- tetragonal Sc4ZrCu in P4/mmm: r2SCAN C_abs/V of a small sphere in water (400–700 nm) 24 μm²/μm³, C_abs/V of a small sphere in water (700–1350 nm) 5.9 μm²/μm³
- ScZrAu2Ga2 in P-6m2: r2SCAN C_abs/V of a small sphere in water (400–700 nm) 13 μm²/μm³, C_abs/V of a small sphere in water (700–1350 nm) 5.3 μm²/μm³
- orthorhombic PaSe5 in Cmcm: r²SCAN+rVV10 C_abs/V of a small sphere in water (400–700 nm) 11 μm²/μm³, C_abs/V of a small sphere in water (700–1350 nm) 4.3 μm²/μm³
- Mn2VGa in P4/mmm: r2SCAN C_abs/V of a small sphere in water (400–700 nm) 11 μm²/μm³, C_abs/V of a small sphere in water (700–1350 nm) 4.9 μm²/μm³
- rhombohedral Ba2PtGe in R3m: r²SCAN+rVV10 C_abs/V of a small sphere in water (400–700 nm) 35 μm²/μm³, C_abs/V of a small sphere in water (700–1350 nm) 6.2 μm²/μm³
- tetragonal Mg2Pd6Ag in P42/mnm: r2SCAN C_abs/V of a small sphere in water (400–700 nm) 20 μm²/μm³, C_abs/V of a small sphere in water (700–1350 nm) 4.8 μm²/μm³
- rhombohedral Pd6PtGe2 in R-3m: r2SCAN C_abs/V of a small sphere in water (400–700 nm) 18 μm²/μm³, C_abs/V of a small sphere in water (700–1350 nm) 4.5 μm²/μm³
- hexagonal Al7C3N3 in P63mc: r2SCAN C_abs/V of a small sphere in water (400–700 nm) 1.7 μm²/μm³, C_abs/V of a small sphere in water (700–1350 nm) 1.0 μm²/μm³